Within GGA-PBEsol, trigonal PbSi4C5 (space group No. 156) is found to have a wavenumber of the lowest-lying optical phonon at the Brillouin zone centre (negative if imaginary) of 78.63 cm-1.

Within GGA-PBEsol, CuPt-ordered In0.5Ga0.5P is found to have an effective mass of electrons of 0.06 mₑ. Measurements on In0.5Ga0.5P (partially ordered, R3m) find an electron mass of 0.08 m_e (film, from linear shift of interface free-electron to acceptor line in GaAs/In0.5Ga0.5P heterostructure, magneto-photoluminescence).

Within DFT-LDA, In3GaN4 (space group P63mc) (remark: doubtful: the gap is so narrow that the bands may be inverted) is found to have a harmonic average of the effective mass of holes over crystal directions of 0.094 mₑ.

rhombohedral PbSi9 (space group No. 160) (at p = 4 GPa) was studied in PET-MAD-S 1.6 (machine-learned potential), where its mean atomic volume equals 20.8 Å³/atom.

rhombohedral Cu3K3As2 (space group No. 166) (-3% (0001) biaxial strain) was studied in DFT-LDA, where its mean atomic volume equals 21.5 Å³/atom.

orthorhombic ordered Ba0.5Sr0.5Zr0.5Hf0.5O3 (space group No. 47) was studied in GGA-PBE (remark: doubtful), where its harmonic average of the effective mass of holes over crystal directions equals 1.184 mₑ.

Within GFN1-xTB (tight binding), W3MoS3Se5 (space group P3m1) (-1% uniaxial strain along [11-20]) is found to have an elastic strain energy of 1.017 meV/atom and a longitudinal stress in uniaxial tension (+) or compression (−) of -1.799 GPa.

Within GGA-PBEsol, monoclinic WSnO5 (space group No. 8) (at p = 5 GPa) is found to have a harmonic average of the effective mass of holes over crystal directions of 4.803 mₑ.